Computed values

monoclinic HfO$_2$ (space group P2$_1$/c, No. 14), interstitial Ir, in its lowest form at each charge
functional: HSE
remark: the supercell may bias an open shell's anisotropy; not checked against measurements
∂E^f/∂ε$_{biax}$, (001) plane, tensile ε > 0, q = +2, E$_F$ = VBM: -165 meV/%
formation energy strain slope, uniaxial tension ∥ [100], q = +2, E$_F$ − E$_{VBM}$ = 0: -43 meV/%

α-quartz SiO$_2$ (space group P3$_2$21, No. 154), Au-for-Si substitution, charge 0, spin 1/2, about C1 symmetry, nucleus: O with 1 Si at 1.65 Å and 1 Au at 1.89 Å, 3.69 Å from the atom with the most spin
functional: HSE
isotropic hyperfine interaction with the oxygen-17 nucleus: -11.5 MHz
A$_{dip}$(¹⁷O) (A∥ = A$_{iso}$ + 2A_dip): -53.8 MHz
∫(ρ↑ − ρ↓) dV over the atom's Voronoi cell: 0.302 electrons
s-orbital spin population in the atom's PAW sphere: 0.004 electrons
PAW-sphere p spin population of the atom: 0.260 electrons

MoH2Cp2 adsorbed on Mo(321)
functional: optB88-vdW//rev-vdW-DF2
remark: the same calculation in rev-vdW-DF2 missed its lab check
surface binding energy of the adsorbate, E$_b$ (negative if bound): -4.32 eV
formation energy, ΔE$_{form}$, using solid Mo, CH$_4$ gas and H$_2$ gas as references: 7.46 eV

clean (0001) facet of α-Al$_2$O$_3$, etch step CCl4(g) → CCl3 (near the surface, with no covalent bond to it) + Cl (on 1 Al), where the CCl3 is held as a cation (CCl4 breaking its C-Cl bond), 1.37 nm² cell
functional: transition-state theory on r²SCAN+rVV10
remark: not checked against measurements
log10 r (r in s⁻¹ per free site) from the gas phase at 1 Torr, 600 °C: 3.6
log10 of the kinetic constant in s⁻¹ for the adsorbed molecule passing over the barrier at 25 °C: 6.7
log10 of the kinetic constant in s⁻¹ for the adsorbed molecule passing over the barrier at 250 °C: 9.2
log10 of the kinetic constant in s⁻¹ for the adsorbed molecule passing over the barrier at 600 °C: 10.5

gas-phase ion-pair formation e⁻ + SiH3(nPr) → SiH2(nPr)⁺ + H⁻ + e⁻
functional: PBE0-D3(BJ)//ωB97X-D3(BJ)
remark: not checked against measurements
thermochemical threshold at 0 K: 10.08 eV

clean copper (111) surface, ordered monolayer of the thiol C12H26S (R-SH → RS* + ½ H2, R = dodecyl), 4.55 molecules per nm², 1 per cell
functional: r²SCAN+rVV10 on rev-vdW-DF2 geometries
remark: not checked against measurements; without the metal adatoms that real thiolates bind
ΔE$_{rxn}$ per molecule (vs uncoated surface + gas, negative if favourable): -2.26 eV

the reaction Ta(HI)(NH)I* → Ta(NH)I* + HI* on N-terminated ε-TaN(10-11)
functional: harmonic transition-state theory on r²SCAN+rVV10//rev-vdW-DF2
remark: the same calculation in rev-vdW-DF2 missed its lab check on barriers
decadic logarithm of the forward rate coefficient in s⁻¹ at 200 °C: 10.6
decadic logarithm of the forward rate coefficient in s⁻¹ at 300 °C: 10.9
decadic logarithm of the forward rate coefficient in s⁻¹ at 400 °C: 11.1
log10 of the site-normalized backward rate constant in s⁻¹ at unit coverages, 300 °C: 8.9

dissociative attachment of a free electron to CoOBr$_2$ (gas phase, products CoBr$_2$⁻ and O)
functional: PBE0-D3(BJ)//ωB97X-D3(BJ)
remark: not checked against measurements
thermochemical threshold at 0 K: -0.78 eV

an isolated pair of neutral Ca and Ir atoms, lowest electronic state found, spin-unrestricted
functional: scalar-relativistic r²SCAN
total spin squared ⟨S²⟩ at an interatomic distance of 1.3 Å: 0.76
total spin squared ⟨S²⟩ at an interatomic distance of 1.4 Å: 0.76
total spin squared ⟨S²⟩ at an interatomic distance of 1.5 Å: 0.76
total spin squared ⟨S²⟩ at an interatomic distance of 1.6 Å: 0.76
total spin squared ⟨S²⟩ at an interatomic distance of 1.8 Å: 0.76
total spin squared ⟨S²⟩ at an interatomic distance of 2 Å: 0.77

amorphous indium gallium oxide with an atomic In:Ga ratio of 1:1, O atom (bonded to 3 In at 2.04 to 2.10 Å), defect-free, quenched sample 1
functional: LAK on r²SCAN geometries
remark: such values missed their lab check; a learned potential made the glass
¹⁷O quadrupolar coupling constant C_Q: 4.71 MHz

reaction HfClBr(g) → HfCl(g) + Br(g)
functional: r²SCAN-D4//ωB97X-D3(BJ)
remark: not checked against measurements
bond cleavage energy at 0 K: 4.74 eV

a vacancy on an outer site of S in free-standing monolayer TiS3
functional: r²SCAN+rVV10
remark: not checked against measurements
formation energy of the neutral defect relative to α-S: 0.26 eV
zero-charge formation energy in Ti-rich growth conditions: -1.23 eV
zero-charge formation energy in S-rich growth conditions: 0.26 eV

gas-phase reaction [Ba(OEt)2]2 → 2 Ba(OEt)2
functional: r²SCAN-D4//PBE0-D3(BJ)
remark: not checked against measurements
ΔH$_{diss}$ at 298 K: 200.9 kJ/mol

adsorbed CH on the (111) surface of platinum, 1.29 nm² cell
functional: r²SCAN+rVV10//rev-vdW-DF2
remark: lies above a mixture of thinner and denser layers in rev-vdW-DF2
E$_f$ per adsorbate at 13.2 nm⁻² (average, referenced to CH$_4$(g) and H$_2$(g)): 1.52 eV

polar Pca2₁ phase of HfO$_2$ with 6.25 cat.% Al and compensating vacancies on 1.56% of O sites, (111) film at +1% biaxial strain, one quasi-random Hf30Al2O63 cell, uniform polarization reversal with oxygen crossing the cation planes, through Pbcm
functional: HSE06 on r²SCAN+rVV10 geometries
theoretical band gap (at the transition state): 5.17 eV

Si$_3$H$_8$ on TaSi$_2$(10$\bar{1}$2) with Si termination and an Cl precoverage of 9.2 per nm², 1.53 nm² cell
functional: RPBE//rev-vdW-DF2
remark: may include a further rebuilding of the surface; the layer is metastable; a rough estimate, and no saddle; the path's top lies elsewhere
penetration energy of the molecule through the preadsorbed layer vs. gas phase: 3.53 eV

cleavage of chlorine from surface-bound Al(CH$_3$)Cl, with Al(CH$_3$) and Cl both staying adsorbed, on Al$_3$Ta(110) terminated by aluminum
functional: RPBE//rev-vdW-DF2
remark: the top lies below the separated reactants or products
barrier height from the adsorbed reactant to the transition state: 0.33 eV

vacant N site near the boundary between SiO$_2$ and GaN(1$\bar{1}$00), 1.8 Å into the GaN from interface 2, at a site bonded to 4 Ga, Fermi level at the VBM of GaN, against N2 molecules
functional: r²SCAN
remark: one site in one model; the defect moves or rebonds away from this site; a charge may be bound only by the small cell; not checked against measurements
defect formation energy in charge state +2: 0.06 eV

electron-impact fragmentation of SnH$_2$(OH$_2$) gas into the cation SnH(OH$_2$)⁺ and the atomic anion H⁻
functional: r²SCAN-D4//ωB97X-D3(BJ)
remark: not checked against measurements
thermochemical threshold at 0 K: 8.36 eV

N on O's site in amorphous In-Ga-Zn oxide (In:Ga:Zn = 3:1:2), at an O site originally bonded to Ga at 1.88 Å, Zn at 1.98 Å, In at 2.11 Å, In at 2.27 Å
functional: DD-PBE0
remark: a learned potential made the glass; not checked against measurements, and a related check on crystals missed; a single hole may be bound too weakly; one site in one model; may include the glass's own relaxation; a lower form of another sort isn't counted
trap depth E$_c$ − E$_t$ (0/+1): 0.74 eV
trap depth E$_c$ − E$_t$ (-1/0): 1.75 eV
trap level E$_t$ − E$_v$ (0/+1): 2.19 eV
trap level E$_t$ − E$_v$ (-1/0): 1.19 eV

Ag (space group Fm$\bar{3}$m, No. 225), in shear on (111) along [11-2], other stresses relaxed
functional: RPBE
remark: not checked against measurements; so low a stress is rough, and there may be a later peak
shear strain (engineering) at peak stress: 14 %

bare Co(0001) surface, surface Co atom (bonded to 9 Co, and to O and C of the adsorbate; level with the adsorbate-free surface's top heavy atom; one of 2 alike) beside reacted Mo(CO)6 (split into C5MoO5 (on Co) and CO (on Co)), coverage 1.19 per nm²
functional: r²SCAN ΔSCF on r²SCAN+rVV10 geometries
remark: its lab check passed, but had no case like this; its calibration, in a metal, may not carry over; other products may be lower; about the mean of a spin-split line
Co 2p3/2 binding energy (referenced to the Fermi level, calibrated to one measured line): 778.30 eV

bixbyite In$_2$O$_3$, F-for-O substitution, charge +1, atom: O with 4 In at 2.17 to 2.24 Å and 1 F at 2.76 Å, 2.8 Å from the defect
functional: PBEsol ΔSCF on r²SCAN geometries
remark: such values missed their lab check
change in oxygen 1s binding energy from its perfect-crystal value: 0.57 eV

atomic H on acac-precovered Ir(111) (3.1 acac/nm²), 1.61 nm² cell, acac: acetylacetonate
functional: rev-vdW-DF2
remark: this method missed its lab check on clean surfaces; the layer rearranges into a lower form than its reference; the search may have missed a lower arrangement of the layer
formation energy relative to H$_2$(g): -0.34 eV